Within LAK on r2SCAN geometries, a Ga atom (bonded to 4 O; 3.93 Å from the defect) at an O vacancy (charge +2; the missing O was bonded to 1 In, 1 Ga and 1 Zn; nearest metals In at 2.3 Å, Zn at 2.4 Å, Ga at 2.7 Å, Zn at 2.9 Å and Zn at 3.5 Å) in amorphous InGaZnO$_4$ with a low mass density of 4.75 g cm⁻³ (remark: such values missed their lab check; a learned potential made the glass; includes a lasting rearrangement of the glass) is found to have a ⁷¹Ga QCC (C_Q) of -24.9 MHz.